First-principles data

Hf2SnGeO8 (C222, orthorhombic); SevenNet-0+D3(BJ) (machine-learned potential); transverse speed of sound in a polycrystal 2.594 km/s; elastic Debye temperature 368.0 K
RbSnP (R3m, rhombohedral); DD-RSH-CAM; computed smallest direct gap 1.255 eV
Cu2MoBr6 (R-3, rhombohedral), (0001) in-plane biaxial strain of +2.4%; PBEsol+SOC; net moment 0.22 μB/atom
Rb2AuAgS2 (C2/m); PBEsol (remark: doubtful); hole mass (harmonic mean over directions) 0.426 m_e